With DFT-LDA, we obtain for Ag₂Bi (P6/mmm, No. 191) a mean carrier speed at the Fermi energy of 8.415 10⁵ m/s.